SmNiSn (Pnma) was studied in r²SCAN, where its mass per unit volume equals 8.61 g cm⁻³, its decomposition energy ΔEd (compound minus competing phases) equals -38 meV per atom and its total density of states (TDOS) at EF equals 0.68 per eV per atom.

Within r²SCAN+rVV10, BaHgTe₂ (No. 14) is found to have a mass per unit volume of 6.57 g cm⁻³, a decomposition energy ΔEd (compound minus competing phases) of 57 meV per atom and an atomization energy per atom of 3.08 eV/atom.

In experiments on V2O5 (orthorhombic, Pmmn), the density is 3.36 g/cm³. V₂O₅ (No. 12) was studied in r²SCAN+D4, where its mass per unit volume equals 3.29 g cm⁻³ and its decomposition energy ΔEd (compound minus competing phases) equals 55 meV per atom.

Within r²SCAN, NiGaSi (No. 166) is found to have a mass per unit volume of 6.28 g cm⁻³, a decomposition energy ΔEd (compound minus competing phases) of -4 meV per atom, an atomization energy per atom of 4.43 eV/atom and a total density of states (TDOS) at EF of 0.29 per eV per atom.

Measurements on YC2 (I4/mmm) find a density of 4.58 g/cm³ (X-ray density). tetragonal YC2 (I4/mmm) was studied in rev-vdW-DF2, where its mass per unit volume equals 4.55 g cm⁻³ and its total density of states (TDOS) at EF equals 0.26 per eV per atom.

Within r²SCAN, Zr₄Nb₄Si₈Sb₄Se₃S (No. 99) is found to have a mass per unit volume of 6.50 g cm⁻³, an atomization energy per atom of 5.28 eV/atom and a total density of states (TDOS) at EF of 0.163 per eV per atom.

Within r²SCAN, NaLi₂In₃Rh₄F₂₄ (No. 148) is found to have a mass per unit volume of 4.86 g cm⁻³ and a decomposition energy ΔEd (compound minus competing phases) of 15 meV per atom.

Within r²SCAN, CeCoSn₂ (No. 11) is found to have a mass per unit volume of 7.77 g cm⁻³, a decomposition energy ΔEd (compound minus competing phases) of 45 meV per atom, an atomization energy per atom of 4.26 eV/atom and a total density of states (TDOS) at EF of 0.38 per eV per atom.